Calculated properties

According to r2SCAN, a (100)-oriented ordered GaP0.5As0.5 surface (space group Pmn21) (3.9 Å slab) has an electron affinity of 3.66 eV.